Calculated properties

the W-Fe-Co-Cu compound WFeCo3Cu3 (P-4m2) was studied in GGA-PBE, where its magnetic moment equals 0.54 Bohr magnetons per atom.